Calculated properties

compound	symmetry	case	functional	calculated direct band gap [eV]
ZnHgCd₂S₄	R3m	+1% uniaxial strain along [1-100]	GW (G0W0@r2SCAN)	1.463
Ag2VPO6	C2/m	at 6 GPa	DFT-HSE06	3.239
K2Li2PtO4	C2/m	+0.5% uniaxial strain along [001]	DSH	5.051
ZnPS₃	C2/m	-	optB86b-vdW	2.433
ZnCa₂AsSb	Cmc2₁	-	HISS+SOC	1.271
ZnCd2C3N6	C2/m	at 16 GPa	DFT-HSE06	4.044
Sr₅Se₄Te	Immm	on the lattice of Ba5Se4Te	evGW@r2SCAN	3.812
Cu2InAlSe4	I-4	+1.5% biaxial strain in the (001) plane	rSCAN	0.626